Calculated properties

fcc Ir Σ3(111)[1$\bar{1}$0] symmetrical tilt grain boundary with H solute, area per solute atom of 0.77 nm² by RPBE (remark: the same calculation in r2SCAN missed its lab check) => solute binding energy at the most stable site relative to an interstitial site in bulk Ir, negative if bound 0.00 eV
hydrogen at the coincidence-lattice interface of iridium (111) with the titanium-terminated (111) face of TiN, one solute per 1.02 nm² of interface, lattice-matched at 16:13 surface cells with a 13.9° twist, mismatch strain of 0.8% and 0.8% taken up by TiN by DFT-r2SCAN (remark: not checked against measurements; an idealized interface, with no sites tried inside the TiN) => solute binding energy at the most stable site relative to an interstitial site in bulk Ir, negative if bound -0.81 eV
H at the Ir(111)/β-Si$_{3}$N$_{4}$(0001) coincidence interface, one solute per 1.60 nm² of interface, lattice-matched at 25:3 surface cells with a 30° twist, mismatch strain of 3.2% and 3.2% taken up by Si$_{3}$N$_{4}$ by RPBE (remark: not checked against measurements; an idealized interface, with no sites tried inside the Si3N4) => solute binding energy at the most stable site relative to an interstitial site in bulk Ir, negative if bound -1.39 eV
C at the Ir(111)/TaN(0001) coincidence interface with Ta-terminated WC-type TaN, one solute per 1.02 nm² of interface, lattice-matched at 16:13 surface cells with a 13.9° twist, mismatch strain of 2.7% and 2.7% taken up by TaN by DFT-r2SCAN (remark: not checked against measurements; an idealized interface, with no sites tried inside the TaN) => solute binding energy at the most stable site relative to an interstitial site in bulk Ir, negative if bound -2.22 eV
C at the Ir(111)/N-terminated wurtzite AlN(000$\bar{1}$) coincidence interface, solute on the most open Ir site, one per 0.77 nm², 4:3 cell match, 30° rotation, AlN strain 1% and 1% by DFT-r2SCAN (remark: not checked against measurements; an idealized interface, with no sites tried inside the AlN; the solute relaxes over 1 Å off that site) => solute segregation energy, referenced to an interstitial site in bulk Ir (negative values favour segregation) -0.82 eV
H segregated to the coincidence interface between Ir(111) and Ti(0001), minimum-energy interstitial site, Γ = 1/(1.02 nm²), surface cells 16:13, twist θ = 13.9°, strain ε(Ti) = 2.7% and 2.7% by DFT-r2SCAN (remark: not checked against measurements; an idealized interface, with no sites tried inside the Ti; the interface's composition is only metastable; a lower structure may exist) => solute segregation energy, referenced to an interstitial site in bulk Ir (negative values favour segregation) -1.90 eV
B at the coincidence interface of Ir(111) with Al-terminated α-Al2O3(0001), one solute atom per 0.77 nm², matched at 3:1 surface cells, rotated by 30°, Al2O3 strained by -1.1% and -1.1% by DFT-r2SCAN (remark: not checked against measurements; an idealized interface, with no sites tried inside the Al2O3; the cell's two interfaces act on each other across the thin layer) => solute binding energy at the most stable site relative to an interstitial site in bulk Ir, negative if bound -1.36 eV
N at the Ir(111)/α-quartz SiO$_{2}$(0001) coincidence interface with O-terminated SiO$_{2}$, one solute per 0.83 nm² of interface, lattice-matched at 13:4 surface cells with a 13.9° twist, mismatch strain of -0.4% and -0.4% taken up by SiO$_{2}$ by DFT-r2SCAN (remark: not checked against measurements; an idealized interface, with no sites tried inside the SiO2; the partner has distorted) => solute binding energy at the most stable site relative to an interstitial site in bulk Ir, negative if bound -2.13 eV
B at the coincidence interface of Ir(111) with two sheets of graphene, most stable interstitial site, one solute atom per 0.83 nm², matched at 13:16 surface cells, rotated by 13.9°, graphene strained by -0.5% and -0.5% by r2SCAN+rVV10 (remark: not checked against measurements; an idealized interface, with no sites tried inside the graphene) => solute segregation energy, referenced to an interstitial site in bulk Ir (negative values favour segregation) -1.31 eV
C at the coincidence interface of Ir(111) with Si-terminated 3C-SiC(111), one solute atom per 0.77 nm², matched at 4:3 surface cells, rotated by 30°, SiC strained by 1.9% and 1.9% by DFT-r2SCAN (remark: not checked against measurements; an idealized interface, with no sites tried inside the SiC) => solute binding energy at the most stable site relative to an interstitial site in bulk Ir, negative if bound -0.90 eV